Calculated properties

r2SCAN+rVV10//rev-vdW-DF2 gives cyclo[CH(SiH)CHCHCHCH]* → cyclo[CH(Si)CHCHCHCH]* + H* on CsCl-type RuSi(110) with mixed Ru/Si termination (remark: the same calculation in rev-vdW-DF2 missed its lab check) a forward activation barrier from the adsorbed reactant of 0.77 eV.